Simulation summary

formula & space group & case & functional & remark & formation enthalpy [eV] \\
\hline
Li2ZrTeO6 & R3 & neutral Zr vacancy, 40-atom cell, from the pure elements & PBE & - & 15.59 \\
melilite-type ZnBa2Ge2O7 & - & neutral Ge self-interstitial (Ge(i)), 24-atom supercell, referenced to the pure elements & r²SCAN & - & 3.49 \\
delta-TiH2 & Fm-3m & neutral H vacancy, 48-atom cell, H-rich & r²SCAN & doubtful: it includes the strain energy of another functional's geometry & 0.73 \\
MgZn2O3 (magnesium zinc oxide) & #156 & neutral Zn self-interstitial (Zn(i)), biaxial ε∥ = +0.75% in (0001) ({111} in cubic indices), 24 atoms/cell, μi from the pure elements & r2SCAN+D4 & doubtful: it includes the strain energy of another functional's geometry & 3.77 \\
intermetallic Mn6SnBi & #187 & neutral Mn vacancy (VMn) (10-fold site), 24-atom supercell, referenced to the pure elements & r²SCAN & doubtful: it includes the strain energy of another functional's geometry & -0.58 \\
Si2CGe & #31 & neutral antisite Ge on the C sublattice (GeC), 32-atom supercell, referenced to the pure elements & PBE & - & 0.59 \\
2H-WSe2 & P63/mmc & neutral Se vacancy, 24-atom cell, W-rich & rev-vdW-DF2 & - & 2.27 \\
O3-ScNaO2 & - & neutral Sc vacancy (VSc), 28-atom supercell, referenced to the pure elements & LAK & doubtful: it includes the strain energy of another functional's geometry & 13.62 \\